Calculated properties

hydroxyl-terminated alpha-Al$_{2}$O$_{3}$(0001) with 5.1 terminal and 5.1 bridging OH groups per square nanometer, surface O atom (bonded to 3 Al; accepting an H bond from O; 2.3 Å below the adsorbate-free surface's top heavy atom) beside intact adsorbed acetic acid, coverage = 0.73/nm2
functional: r2SCAN+rVV10
remark: a bond of the surface opens
minimum O–Al bond length: 1.77 Å
largest bonded O–Al distance: 1.91 Å
H···A distance as acceptor A in O–H···A: 1.58 Å